Computed values

| formula | system | functional | remark | bonded C–H distance [angstrom] | adsorbate–surface C–Si bond length [angstrom] | Δz above the uppermost heavy atom of the adsorbate-free surface [angstrom] |
|---|---|---|---|---|---|---|
| amorphous SiO2 with 4.1 Si-CH3 per nm² | C atom (in CH3; bonded to 3 H, and to Si of the surface) of reacted InMe3 (split into C2H6In (on O) and CH3 (on Si)), coverage 0.69 per nm² | r²SCAN+rVV10 | one small patch, and a learned potential made the glass; other products may be lower | 1.09 | 1.84 | 0.2 |